Simulation summary

Calculations on Ti3O2 (R-3c, No. 167) with r²SCAN yield a density of 5.25 g/cm³, an energy above competing phases of 55 meV/atom, a cohesive energy of 6.21 eV/atom and a states at Fermi level of 0.25 per eV per atom.
Calculations on BiMnAlO5 (Pbam) with Boltzmann equation in r²SCAN+U yield a share of the lattice thermal conductivity that is tunnelling between modes at 300 K by the Boltzmann equation in r2SCAN+U of 14.72 % and a mean width of the phonons, as a share of their frequency, in r2SCAN+U at 300 K of 2.1 %.